{"compound": "OH-terminated amorphous SiO2 (4.1 OH nm⁻²)", "system": "WF6 adsorbed, cell footprint 1.45 nm², gas pressure set to 10 Pa", "method": "transition-state theory on ωB97M-V//r2SCAN+rVV10", "remark": "not checked against measurements; one patch of a glass that a learned potential made; the slab has a lower form", "log10 of the equilibrium site occupancy (fraction of sites) by the intact molecule at 250 °C, neglecting reactions": -7.3}
{"compound": "W (110), bare", "system": "AlCl3 adsorbed on a full inhibitor layer of (dimethylamino)trimethylsilane (bound by SiMe3(NMe2) → SiC5H14N* + ½ H2; 2.0 per nm²), cell footprint 1.48 nm², gas pressure set to 10 Pa", "method": "transition-state theory on rev-vdW-DF2//r2SCAN+rVV10", "remark": "not checked against measurements; with estimated vibrations", "log10 of the equilibrium site occupancy (fraction of sites) by the intact molecule at 250 °C, neglecting reactions": -1.2}
{"compound": "a-Si3N4 with an areal density of 4.3 per nm² for NH2 and 4.3 per nm² for NH", "system": "tricarbonyl(trimethylenemethane)ruthenium adsorbed on a full inhibitor layer of trichloro(propyl)silane (bound by Si(nPr)Cl3 + H* → SiC3H7Cl2* + HCl; 2.6 per nm²), less one molecule per cell,, cell footprint 1.16 nm², gas pressure set to 10 Pa", "method": "transition-state theory on ωB97M-V//r2SCAN+rVV10", "remark": "not checked against measurements; one patch of a glass that a learned potential made; the slab has a lower form; with estimated vibrations", "log10 of the equilibrium site occupancy (fraction of sites) by the intact molecule at 250 °C, neglecting reactions": -9.0}
{"compound": "bare Ru(0001)", "system": "(cyclopentadienyl)tris(dimethylamido)hafnium adsorbed on a full inhibitor layer of iodoethane (bound by EtI → C2H4* + I* + ½ H2; 2.5 per nm²), 1.57 nm² cell, gas at 10 Pa", "method": "transition-state theory on optB88-vdW//r2SCAN+rVV10", "remark": "not checked against measurements; with estimated vibrations", "log10 of the equilibrium site occupancy (fraction of sites) by the intact molecule at 250 °C, neglecting reactions": -6.5}
{"compound": "Mo (110), bare", "system": "MoCl5 adsorbed on a full inhibitor layer of 1,2,4-triazole (bound by triazole → C2H3N3*; 2.6 per nm²), less one molecule per cell,, cell footprint 1.54 nm², gas pressure set to 10 Pa", "method": "transition-state theory on r2SCAN+rVV10", "remark": "not checked against measurements; with estimated vibrations", "log10 of the equilibrium site occupancy (fraction of sites) by the intact molecule at 400 °C, neglecting reactions": 0.0}
{"compound": "bare TiN(100)", "system": "MoCl5 adsorbed on a full inhibitor layer of hexafluoroacetylacetone (enol) (bound by Hhfac → C5HO2F6* + ½ H2; 2.8 per nm²), 1.78 nm² cell, gas at 10 Pa", "method": "transition-state theory on optB88-vdW//r2SCAN+rVV10", "remark": "not checked against measurements; the adsorbed precursor is ionized, so this holds only at about one per cell; with estimated vibrations", "log10 of the equilibrium site occupancy (fraction of sites) by the intact molecule at 400 °C, neglecting reactions": -7.7}
{"compound": "OH-terminated amorphous HfO2 (6.7 OH nm⁻²)", "system": "tetrakis(dimethylamido)zirconium adsorbed, cell footprint 1.19 nm², gas pressure set to 10 Pa", "method": "transition-state theory on HSE06-D3(BJ)//r2SCAN+rVV10", "remark": "not checked against measurements; one patch of a glass that a learned potential made", "log10 of the equilibrium site occupancy (fraction of sites) by the intact molecule at 250 °C, neglecting reactions": -5.3}
{"compound": "bare Cu(111)", "system": "tricarbonyl(2,3-dimethylbutadiene)ruthenium adsorbed on a full inhibitor layer of acetic acid (bound by AcOH → C2H3O2* + ½ H2; 6.7 per nm²), 1.48 nm² cell, gas at 10 Pa", "method": "transition-state theory on r2SCAN+rVV10", "remark": "not checked against measurements; with estimated vibrations", "log10 of the equilibrium site occupancy (fraction of sites) by the intact molecule at 250 °C, neglecting reactions": -11.2}
{"compound": "amorphous Al2O3 with 7.2 OH per nm²", "system": "isopropoxodimethylaluminium adsorbed on a full inhibitor layer of acetic acid (bound by AcOH + OH* → C2H3O2* + H2O; 5.4 per nm²), 1.11 nm² cell, gas at 10 Pa", "method": "transition-state theory on optB88-vdW//r2SCAN+rVV10", "remark": "not checked against measurements; one patch of a glass that a learned potential made; the reference layer relaxed to a lower form; the slab has a lower form; with estimated vibrations", "log10 of the equilibrium site occupancy (fraction of sites) by the intact molecule at 250 °C, neglecting reactions": -4.5}
{"compound": "Cu2O(100) with 5.6 bridging OH per nm² (a model of copper's native oxide)", "system": "Mo(CO)6 adsorbed, 1.43 nm² cell, gas at 10 Pa", "method": "transition-state theory on rev-vdW-DF2//r2SCAN+rVV10", "remark": "not checked against measurements", "log10 of the equilibrium site occupancy (fraction of sites) by the intact molecule at 250 °C, neglecting reactions": -9.9}
{"compound": "amorphous WO3 with 4.1 OH per nm² (a model of tungsten's native oxide)", "system": "MoO2Cl2 adsorbed on a full inhibitor layer of bis(dimethylamino)dimethylsilane (bound by SiMe2(NMe2)2 + 2 H* → SiC4H13N* + C2H7N; 2.0 per nm²), less one molecule per cell,, 1.46 nm² cell, gas at 10 Pa", "method": "transition-state theory on optB88-vdW//r2SCAN+rVV10", "remark": "not checked against measurements; one patch of a glass that a learned potential made; with estimated vibrations", "log10 of the equilibrium site occupancy (fraction of sites) by the intact molecule at 400 °C, neglecting reactions": -3.9}